DFT results

At the TASK on r2SCAN+rVV10 geometries level, S-substituted 2H-MoSe2 (P63/mmc, 2.08% of Se replaced, N_S = 6.7×10²⁰ cm⁻³) (layered bulk, neutral dopants in a periodic supercell, undoped r2SCAN+rVV10 lattice parameters, without SOC) (remark: not checked against measurements) shows a VBM energy of the doped crystal relative to the pristine VBM, after alignment at the host cores of 0.006 eV, a Bloch character retained by the valence band edge of 100 %, a proportion of the VBM wavefunction residing on S of 0.7 %, a change in CBM energy due to doping, with the host atom cores as reference of 0.008 eV, a Bloch spectral weight of the CB edge of 98 % and a fraction of the conduction band edge state on sulfur of 0.3 %.